First-principles data

AlIn2As3 [I-4m2], Se at the As position (Se(As)) (next to 2 Al and 2 In), 1-in-15 replacement / PBEsol / substitution energy: 0.16 eV
AlSc3YN5 [Cm], O at the N position (O(N)) (next to 4 Sc and 2 Y), 1-in-15 replacement / PBEsol / substitution energy: -3.16 eV
iron thioindate (FeIn2S4) [I41/amd], Se at the S position (Se(S)), 1-in-16 replacement / PET-OMat-S (machine-learned potential) / substitution energy: 0.22 eV
CoMnLi2P2 [P-4m2], Zn at the Co position (Zn(Co)), 1-in-8 replacement / r2SCAN / substitution energy: 1.05 eV
ZnMgSi2O6 [R3], Ga at the Zn position (Ga(Zn)), 1-in-4 replacement / PBEsol / substitution energy: 1.85 eV
InAc3 [P63/mmc], Hf at the Ac position (Hf(Ac)), 1-in-18 replacement / PET-OMat-S (machine-learned potential) / substitution energy: 1.24 eV
alpha-cristobalite SiO2 [P41212], Ge substituting for Si, 1 in 8 / LDA (remark: doubtful: it includes the strain energy of another functional's geometry) / substitution energy: 3.43 eV
arsenic(III) telluride (As2Te3), S at the As position (S(As)) (6-fold site) in a sheet, 1-in-12 replacement / PET-OMat-S+D3(BJ) (machine-learned potential) / substitution energy: 0.97 eV
Co4NiSi10 [C2/m], Ga substituting for Si (site 4 of 5), 1 in 30 / PBE / substitution energy: 0.39 eV
cupric sulfide (CuS) [P42/mmc], Ag at the Cu position (Ag(Cu)), 1-in-16 replacement / SevenNet-0 (machine-learned potential) / substitution energy: 0.32 eV
Cu2AlGaSe4 [I-4], Te substituting for Se, 1 in 16 / r2SCAN (remark: doubtful: it includes the strain energy of another functional's geometry) / substitution energy: 0.73 eV
β-lead(IV) oxide [P42/mnm], F at the O position (F(O)), 1-in-16 replacement / PBEsol+D3(BJ) (remark: doubtful: it includes the strain energy of another functional's geometry) / substitution energy: -1.96 eV
Zn3Mg3S5Se [P3m1], Sb at the Zn position (Sb(Zn)) (site 1 of 3), 1-in-12 replacement / r2SCAN+rVV10 (remark: doubtful: it includes the strain energy of another functional's geometry) / substitution energy: 3.79 eV
AlAuAsBr [Cc], Ga at the Al position (Ga(Al)), 1-in-8 replacement / PBEsol / substitution energy: 0.51 eV
B2 nickel monoaluminide, Zn at the Al position (Zn(Al)), 1-in-16 replacement / PBEsol / substitution energy: 0.81 eV
zinc-blende InAs [F-43m], Al substituting for In, 1 in 16 / PBE / substitution energy: -0.39 eV